First-principles data

## Cl-doped 2H-MoSe2 (P63/mmc) with 2.08% of Se sites substituted (6.7×10²⁰ cm⁻³), bulk van der Waals crystal, ordered neutral dopants, lattice fixed at undoped-host r2SCAN+rVV10 values, 3m site, without spin-orbit coupling
r²SCAN on r²SCAN+rVV10 geometries results
remark: not checked against measurements; another form is close in energy, and other methods may prefer it
penetration of the Fermi level into the rigid conduction band of the undoped host filled with as many electrons: 0.132 eV
density of states at the Fermi energy for a rigid-band model of the pristine host with equal electron density: 8.1e+21 per eV per cm³

## reaction Co(iPr-dad)2(g) + SiH4(g) → CoSi(s) + iPr-dad(g) + CH3CH(CH3)NCCHNC(CH3)CH3(g) + 3 H2(g), iPr-dad: 1,4-diisopropyl-1,4-diazabutadiene
ωB97M(2) with measured sublimation enthalpies and rev-vdW-DF2's formation energy of the solid results
remark: the same calculation in ωB97M-V missed its lab check
reaction enthalpy at 298 K: 0.87 eV